DFT results

Formula, Symmetry, System, Method, Remark, Result, observed
AlGaN₂, "P4/mmm, No. 123", -, DFT-PBEsol, -, ΔH_f -0.73 eV per atom, -
RhCu, "Cmmm, No. 65", at 12 GPa, DFT-r2SCAN, -, largest Cu–ligand distance in the first coordination shell 2.657 angstrom; relative volume change -4.988 %, -
Al₄PSb₂As, "Pmm2, No. 25", -, DFT-PBEsol, without LO-TO splitting, top zone-centre optical mode 385 1/cm, -
AuCuSn₂, "P3̄m1, No. 164", -, DFT-PBE, -, volume 21.7 Å^3/atom, -
Ru₄Co, "R3̄m, No. 166", -, PET-OMat-S (machine-learned potential), -, ΔH_f 0.16 eV per atom, -
Ni2CuZn3, P4/mmm, -, DFT-PBEsol, -, D(E) averaged from about 0.2 eV below to about 0.2 eV above E_F 0.353 states/eV per atom, -
InAlO₃, "Pm3̄m, No. 221", at 4 GPa, DFT-r2SCAN, -, D(E) averaged from about 0.2 eV below to about 0.2 eV above E_F 0.152 states/eV per atom, -
beta-silver iodide, "P6₃mc, No. 186", from an initial WZ structure, DFT (LDA), doubtful: it includes the strain energy of another functional's geometry, structural energy difference relative to the P63mc form 15.71 meV atom⁻¹, -
wurtzite aluminum phosphide, -, under uniaxial strain of +2% in the [11̄00] direction, GW (G0W0 from PBE), -, calculated direct band gap 3.108 eV, "unstrained AlP (cubic, F-43m): smallest direct gap 3.6 eV (4.2 K, at Γ point)"
rock salt titanium nitride, "Fm3̄m, No. 225", -, DFT (LDA), without LO-TO splitting, top zone-centre optical mode 553 1/cm, -
Ga₄B₃P₇, "Cm, No. 8", under uniaxial strain of -1.5% in the [001] direction, DFT-PBEsol, doubtful, m_h* (harmonic average over directions) 0.263 m₀, -
MgZn4O5, R3m, -, MACE-MPA-0+D3(BJ) (machine-learned potential), -, min. optical phonon freq. at Γ (imag. as negative) 57.44 1/cm, -
tungsten diselenide, -, sheet, optB88-vdW, -, min. optical phonon freq. at Γ (imag. as negative) 165.6 1/cm, -
TaMo₂WAs₆, "Cm, No. 8", under uniaxial strain of +3% in the [010] direction, DFT-PBEsol, -, D(E) averaged from about 0.2 eV below to about 0.2 eV above E_F 0.411 states/eV per atom; strain energy per atom 5.861 meV atom⁻¹; uniaxial normal stress (compression negative) 4.049 GPa, -
Hf₂CN, "P4/mmm, No. 123", -2.4% (001) biaxial strain, PET-MAD-S 1.6 (machine-learned potential), -, strain energy per atom 27.84 meV atom⁻¹; half-trace of the in-plane stress tensor (compression negative) -16.86 GPa, -
CsH2PO4, P21/m, -1.5% biaxial strain in the (001) plane, HSE06@PBE, -, calculated direct band gap 7.059 eV, -